Formula & Space group & System & Theory & K$_0$ [GPa] \\
\hline
hexagonal TaAs & P$\bar{6}$m2 & - & DFT-r2SCAN & 185 \\
Nb3W & Fm-3m & - & DFT-PBEsol & 215 \\
monoclinic K$_2$CuAl$_3$Te$_6$ & C2/c & - & DFT-r2SCAN & 26 \\
monoclinic AlNbO4 & C2/m & - & DFT-r2SCAN & 193 \\
hexagonal MoTc$_2$C$_2$ & P$\bar{6}$m2 & - & DFT-r2SCAN & 360 \\
antiperovskite Ca3TlN & - & - & DFT-r2SCAN & 53 \\
hexagonal Ba$_3$CdTe$_5$ & P6$_3$/m & - & r2SCAN+rVV10 & 29 \\
cubic Ti3AuN & Pm-3m, no. 221 & - & DFT-PBEsol & 198 \\
rhombohedral MgWSiN$_4$ & R3 & spin polarization neglected & DFT-r2SCAN & 149 \\
LiCo(PO4)F & P-1 & - & r2SCAN+U & 92 \\
tetragonal VMoO$_5$ & P4/n & - & DFT-r2SCAN & 30 \\
monoclinic BaZn$_4$Sc$_2$O$_8$ & P2/m & - & DFT-r2SCAN & 124 \\